First-principles data

L21 MnCo2Al | r2SCAN | lowest optical phonon at the zone centre (negative if imaginary) 246.0 cm⁻¹